Computed values

Crystal & Symmetry & Case & Functional & Remark & Result \\
\hline
ZnInGaO4 & R3m & Co on In's site, ordered model, charge +1, 1 unpaired electron, no free-carrier scattering, 1e20 defects/cm³, 300 K, relaxation-time approximation & r²SCAN + T-matrix and Boltzmann transport & this method missed its lab check on dopants that give free carriers; the defect's scattering is probably a little low; leaves out scattering by the defect's spin or reorientation; the change in the bonds probably reaches beyond the atoms calculated; the real, disordered material conducts heat much less well & frequency at which the cumulative κ$_L$ reaches 50% of its total 1.7 THz; phonon mean free path at 50% cumulative thermal conductivity 190 nm \\
orthorhombic RhSi & Pnma & vacancy-mediated migration of gold, on Si's site, paired with a vacancy of Si, axes b < a < c & optB86b-vdW on r²SCAN geometries & the same calculation in r2SCAN missed its lab check & E$_a$ for diffusion at constant c$_v$ 0.30 eV \\
hydroxylated (101) face of α-cristobalite SiO$_2$ with 4.9 OH nm⁻² present as single silanols & - & band of the Si-O stretch of OH bonded to Si (the lower in wavenumber of 2 such; 2 modes per cell) at the reacting site after the step O-H* + Mo(NMe2)4 → O-Mo(NMe2)3* + HNMe2, 1.6 nm² cell & rev-vdW-DF2 & not checked against measurements; the product may have lower forms & IR intensity per cell with the field normal to the surface 48 km/mol \\
interstitial Co in amorphous WO$_3$ & - & charge +3, mean over cells' lowest sites & r²SCAN & a learned potential made the glass & electrons lost by Co according to Bader charge analysis 1.74 e; total spin magnetic moment 4 μB \\
alpha-Al$_2$O$_3$ & - & carbon-for-aluminum substitution, net spin 0 μB at charge -1 and 1 μB at charge -2, in a metastable form at charge -1 & DD-r²SCAN & it has rearranged away from the named sites; one charge is never the lowest (negative U); such values missed their lab check & reorganization energy in charge state -1, from the optimized geometry of charge state -2 2.94 eV; reorganization energy in charge state -2, from the optimized geometry of charge state -1 2.18 eV \\
amorphous indium gallium zinc oxide with an atomic ratio of In:Ga:Zn = 4:1:1 & - & In atom (bonded to 6 O; 2.99 Å from the defect) at interstitial H (charge -1; as H on metal; nearest metals Zn at 1.6 Å, In at 2.4 Å, Ga at 2.9 Å, In at 3.0 Å and In at 3.0 Å) & HSE06 on r²SCAN geometries & such values missed their lab check, which had only other elements; a learned potential made the glass; usually not the lowest form at this charge & ¹¹⁵In quadrupolar coupling constant C_Q -70 MHz \\
monoclinic-phase HfO$_2$(001) capacitor with TaN(001) electrodes & - & Hf atom (bonded to 1 H at 1.97 Å and 5 O at 1.99 to 2.26 Å; bonded to the added H; 3.2 Å into the monoclinic HfO2(001) from the electrode's outer plane) at interstitial H (1.8 Å into the monoclinic HfO2(001) from the electrode's outer plane) in a stack & r²SCAN ΔSCF & atoms' shifts narrowly missed their lab check; one small model of the interface; the stack has a lower, rebuilt form; without the defect, a final state screened by an electron from the metal, up to 1 eV under the poorly screened one; a final state screened by an electron from the metal, up to 1 eV under the poorly screened one; the frozen core made Hf's shifts 21% too large in test molecules & Hf 4f BE shift vs. the same atom without the defect 0.20 eV \\
iridium vacancy diffusion along the Σ3(111)[1$\bar{1}$0] STGB in CsCl-structured IrAl & - & - & RPBE & not checked against measurements & migration barrier in the easiest direction minus the bulk's, plus the segregation energy -1.26 eV \\
hexagonal La2O3 & P-3m1 & Sb on La's site, net spin 0 μB at charge 0 and 1 μB at charge -1 & HISS & one charge is never the lowest (negative U); from an extrapolated curve; such barriers missed their lab check, and real ones can be far lower & E$_b$,n (classical, CC diagram, q = 0 before capture) 0.30 eV; Marcus-theory energy barrier to electron capture, initial charge 0 0.24 eV \\
clean monoclinic ZrO$_2$($\bar{1}$11) slab & - & O atom (in C12H10Co2O6; bonded to C, and to Zr of the surface; O-C 1.15 Å, O-surface Zr 2.55 Å) of reacted dicobalt hexacarbonyl tert-butylacetylene (rearranged), coverage 0.75 per nm² & HSE06 ΔSCF on r²SCAN+rVV10 geometries & not checked against measurements; other products may be lower; less sure, as electrons probably drifted into a level that the hole pulls down & core-level O 1s binding-energy shift (relative to O bonded to C in gaseous CCTBA) -0.17 eV \\
pristine platinum (111) substrate & - & C atom (in C9H15Pt; bonded to 3 C and Pt) of the adsorbed product of the step Pt(MeCp)Me3 → C9H15Pt* + H* (Pt(MeCp)Me3 dissociates at a C-H bond of the ring's methyl), coverage 0.94 per nm² & r²SCAN ΔSCF on r²SCAN+rVV10 geometries & not checked against measurements; the program warned about the relaxation's electronic state; the product may have lower forms & core-level C 1s binding-energy shift (relative to C bonded to 3 C and Pt in gaseous Pt(MeCp)Me3, after adding the adsorbate-free surface's work function) -0.15 eV; initial-state part of the C 1s shift (relative to C bonded to 3 C and Pt in gaseous Pt(MeCp)Me3, after adding the adsorbate-free surface's work function) 2.50 eV; final-state (screening) part of the C 1s shift (relative to C bonded to 3 C and Pt in gaseous Pt(MeCp)Me3, after adding the adsorbate-free surface's work function) -2.65 eV \\
HfSiO4 & I41/amd & F on O's site next to a vacancy of Si, charge -3 & r²SCAN & such values missed their lab check & initial-state shift in O 1s core-electron binding energy (ΔCEBE) from its perfect-crystal value, for a single atom 2.0 Å from the defect center -2.59 eV; average change in oxygen 1s binding energy from its perfect-crystal value for 2 atoms 2.2 Å from the defect center (initial-state approximation) -2.75 eV; average change in oxygen 1s binding energy from its perfect-crystal value for 2 atoms 3.0 Å from the defect center (initial-state approximation) -0.84 eV; average change in oxygen 1s binding energy from its perfect-crystal value for 2 atoms 3.1 Å from the defect center (initial-state approximation) -0.72 eV; initial-state shift in O 1s core-electron binding energy (ΔCEBE) from its perfect-crystal value, for a single atom 3.2 Å from the defect center -0.99 eV; initial-state shift in Si 2p core-electron binding energy (ΔCEBE) from its perfect-crystal value, for a single atom 3.3 Å from the defect center -0.76 eV \\
amorphous Zn2SiO4 & - & reaction Zn-O + HF → Zn-F + H-O of one molecule with one Zn-O bond, at one 2.04 Å bond picked for a low transition state, with the attacked Zn bonded to 5 O, and the leaving O to 1 Si and 2 Zn at angles of 104° and 125° to the bond, in the product & r²SCAN+rVV10 & a learned potential made the glass; other bonds change too; the molecule falls apart with no barrier & d(Zn–O) between the attacked and leaving atoms 2.60 Å; distance from the molecule-derived F to the attacked Zn site 2.04 Å; internuclear distance r from the transferred H to the F of the attacking molecule 1.57 Å; leaving O–transferred H separation 1.00 Å \\
tetragonal (P42/nmc) phase of ZrO$_2$ doped with Al on 12.5% of cation sites, with 3.12% of the O sites vacant for charge compensation & - & clamped to the polar phase's (111) plane at +2% biaxial strain, in its own lowest orientation, one quasi-random Zr28Al4O62 cell & r²SCAN & not checked against measurements; the tetragonal cell is distorted, and is tetragonal only on average & shortest lattice parameter of the pseudocubic cell 5.095 Å; intermediate edge length of the pseudocubic cell 5.113 Å; long-axis lattice parameter of the pseudocubic cell 5.251 Å \\
amorphous In-Zn oxide (In:Zn = 2:1) & - & In atom (bonded to 6 O; 2.87 Å from the defect) at an O vacancy with one H 3.1 Å away (charge -1; as H on metal; the missing O was bonded to 3 In; the metals nearest to the vacant site are In at 1.5 Å, In at 2.1 Å, In at 2.4 Å, Zn at 2.4 Å and In at 3.6 Å) & r²SCAN & such values missed their lab check, which had only other elements; a learned potential made the glass; it may ionize in a larger cell; metals trap two of the electrons, and in HSE06 such forms are almost never as stable as charge +1; includes a lasting rearrangement of the glass & ¹¹⁵In quadrupolar coupling constant C_Q -147 MHz; electric field gradient asymmetry parameter 0.68 \\
the reaction MoCp2Cl2* → Mo(cyclo[CCHCHCHCH])CpCl2* + H* on Mo(110) precovered with 9.1 NH per nm² & - & 1.75 nm² cell & rev-vdW-DF2 & the layer has a lower arrangement that the search missed; the layer rearranges into a higher form than its reference, and a lower one may exist; the barrier may be too low, as DFT didn't follow the whole path & C-H separation at the saddle point for the dissociating bond 1.36 Å; ν‡ (magnitude of the imaginary frequency, fixed slab) 365 cm⁻¹; net Bader charge on the adsorbate in the activated complex -1.98 e; zero-point energy correction to the forward activation energy -0.17 eV \\
cubic Dy$_2$O$_3$ & Ia$\bar{3}$ & interstitial iron atom, in the growth that favours it most, with chemical potentials relative to the elements of 0 eV for Fe & r²SCAN with HSE06 band edges & a lower state may be missing; the guest's 4f shell is frozen; not checked against measurements & defect formation energy of the +2 charge state for E$_F$ at the valence band edge -3.05 eV; defect formation energy of the +1 charge state for E$_F$ at the valence band edge -0.19 eV; defect formation energy of the 0 charge state for E$_F$ at the valence band edge 4.33 eV; defect formation energy of the -1 charge state for E$_F$ at the valence band edge 9.57 eV; defect formation energy of the -2 charge state for E$_F$ at the valence band edge 15.22 eV; E$_{form}$ (E$_F$ at midgap) 2.40 eV \\
alpha-Ga2O3 & R-3c & interstitial Si, charge +4, no free-carrier scattering, averaged over directions & HSE06 (partly with r²SCAN force constants) + T-matrix and Boltzmann transport & the same calculation in r2SCAN missed its lab check on dopants that give free carriers; the defect's scattering is probably a little low & lattice heat conductivity for 1 × 10¹⁷ defects per cubic centimetre at 300 K 14.7 W m⁻¹ K⁻¹; lattice component of the thermal conductivity at 300 K with 1 × 10¹⁸ defects per cm³ 14.6 W m⁻¹ K⁻¹; lattice thermal conductivity (LTC) with 1 × 10^19 defects/cm^3 at T = 300 K 14.0 W m⁻¹ K⁻¹; κ$_L$ at 300 K with 1 × 10²⁰ defects/cm³ 10.7 W m⁻¹ K⁻¹; κ$_{ph}$ (T = 300 K, n$_{def}$ = 1 × 10²¹ cm⁻³) 5.45 W m⁻¹ K⁻¹ \\
β-Si$_3$N$_4$ & - & tantalum-for-silicon substitution, charge -1, atom: Ta with 5 N at 1.95 to 2.67 Å, part of the defect & PBEsol ΔSCF on r²SCAN geometries & such values missed their lab check, which had only other elements; the ground state's spin is unsure; the frozen core may make Ta's shifts 10 to 20% too large & ΔE$_B$(Ta 4f) relative to Ta_Si (q = +1) -2.78 eV \\
cubic Al$_4$Sb$_3$As & P$\bar{4}$3m & bromine-for-arsenic substitution, an ordered alloy & r²SCAN+rVV10 with HSE06 band edges & a further charge may be stable & most positive stable charge state 2 e; lowest stable net charge 0.00 e \\
Si-N cleavage reaction in silicon nitride wet etching by aqueous HF$_2$⁻ (model cluster Si(NHSiH$_3$)(OH)$_2$-NHSiH$_3$) & - & 3 further explicit waters, etchant at 1 mol/L, associative path & r²SCAN-D4/SMD//B3LYP-D4 & this method missed its lab check; the change with temperature is unreliable; ωB97M-V's Si-N barriers are far below those from measured etch rates & log10 of the pseudo-first-order Eyring rate constant per bond in s⁻¹ at 80 °C and 1 mol/L etchant 4.5 \\
gaseous BH2(SMe) & - & name: (methanethiolato)borane & G0W0@ωB97X-D3(BJ)//ωB97X-D3(BJ) & not checked against measurements & electron binding energy of occupied level 7, numbered downward from the highest with degenerate levels taken together 21.4 eV; electron binding energy of occupied level 8, numbered downward from the highest with degenerate levels taken together 24.7 eV \\
Ga7AlAs8 & F-43m & interstitial Cu, an ordered alloy & r²SCAN & the guest may have taken a host atom's site & d$_{NN}$(Cu–As) at q = -1 2.29 Å \\
SiHN(CH$_3$)$_2$(ads) → N(CH$_3$)$_2$(ads) + SiH(ads) on mixed-terminated (Co/Si) CoSi$_2$(110) & - & - & harmonic transition-state theory on optB88-vdW//rev-vdW-DF2 & the same calculation in rev-vdW-DF2 missed its lab check on barriers & base-10 logarithm of the forward reaction rate constant in s⁻¹ at 200 °C 6.2; base-10 logarithm of the forward reaction rate constant in s⁻¹ at 300 °C 7.2; base-10 logarithm of the forward reaction rate constant in s⁻¹ at 400 °C 8.0; log10 of the backward rate constant in site⁻¹ s⁻¹ at 300 °C and unit coverages 3.9 \\